r2SCAN ΔSCF on r2SCAN+rVV10 geometries predicts that a surface Mo atom (bonded to O and 10 Mo, and to O of the adsorbate; 1.1 Å below the adsorbate-free surface's top heavy atom) beside intact adsorbed EtCOOH on p(2×1)-O/Mo(110) (0.5 ML, threefold hollow) (adsorbate coverage of 0.89 per nm²) (remark: its lab check passed, but had no case like this) has a core-level Mo 3d5/2 binding energy (from the Fermi level, calibrated to one measured line) of 228.19 eV, a core-level Mo 3d5/2 binding-energy shift (relative to the substrate's own line) of 0.30 eV, an initial-state part of the Mo 3d5/2 shift (relative to the substrate's own line) of 0.43 eV and a final-state (screening) part of the Mo 3d5/2 shift (relative to the substrate's own line) of -0.13 eV.